Computed values

Crystal	Case	Method	Remark	Result
amorphous InGaZnO4 (cooled at 3 K/ps)	Ga atom (bonded to 4 O; 3.95 Å from the defect) at an O vacancy holding one H (charge -1; as H on metal; the missing O was bonded to 2 Ga and 1 Zn; nearest metals Zn at 1.4 Å, Ga at 1.4 Å, Ga at 2.0 Å, Zn at 3.4 Å and Zn at 3.7 Å)	LAK on r2SCAN geometries	such values missed their lab check; a learned potential made the glass; it may ionize in a larger cell; metals trap two of the electrons, and in HSE06 such forms are almost never as stable as charge +1	gallium-71 quadrupolar coupling C_Q -8.9 MHz
pristine monoclinic HfO2(-111) slab after swapping 1.5 O atoms per nm² for 2 Cl atoms each	simulation cell with a 1.31 nm² cross-section parallel to the surface	HSE06//r2SCAN+rVV10	-	slab VBM vs. vacuum -8.03 eV; vacuum-aligned CBM energy of the slab -2.54 eV